Zr2Ta5C7 (space group C2/m) was studied in MACE-MPA-0 (machine-learned potential), where its lowest q = 0 optical phonon frequency ν_opt (minus sign if imaginary) equals 98.55 cm-1.
Within PET-MAD-S 1.6 (machine-learned potential), a freestanding sheet of ordered ZrPCl0.5Br0.5 is found to have a lowest q = 0 optical phonon frequency ν_opt (minus sign if imaginary) of 67.82 cm-1.
In3Ga2AlN6 (space group Cm) was studied in GFN1-xTB (tight binding), where its lowest q = 0 optical phonon frequency ν_opt (minus sign if imaginary) equals 64.59 cm-1.
NiAs-type PtSn (space group P63/mmc) was studied in CHGNet 0.3.0 (machine-learned potential) (remark: doubtful: it relaxed to a cell whose proportions differ from the given one's by over 8%), where its lowest q = 0 optical phonon frequency ν_opt (minus sign if imaginary) equals 65.27 cm-1.
Nb2TaCo3 (space group Cm) was studied in PET-OMat-S (machine-learned potential), where its lowest q = 0 optical phonon frequency ν_opt (minus sign if imaginary) equals 65.22 cm-1.
Within PET-MAD-S 1.6+D3(BJ) (machine-learned potential), SrPbAsBr (space group Pmm2) is found to have a lowest q = 0 optical phonon frequency ν_opt (minus sign if imaginary) of -34.29 cm-1.
Within PBE, L12 NbCo3 (space group Pm-3m) (-3% (001) biaxial strain) is found to have a lowest q = 0 optical phonon frequency ν_opt (minus sign if imaginary) of 172.6 cm-1.
Within SevenNet-l3i5 (machine-learned potential), MnFe2Pd2Ni7 (space group Pmm2) is found to have a lowest q = 0 optical phonon frequency ν_opt (minus sign if imaginary) of 67.37 cm-1.